ZrB2 (P6/mmm), Re migration by the interstitial mechanism by RPBE on r2SCAN geometries (remark: not checked against measurements; may not be converged with the cell's size) -> solution energy at the highest saddle (against bulk Re) 13.31 eV
HfB2 (P6/mmm), Be migration by the interstitial mechanism by optB86b-vdW on r2SCAN geometries (remark: not checked against measurements; may not be converged with the cell's size) -> solution energy at the highest saddle (against bulk Be) 7.65 eV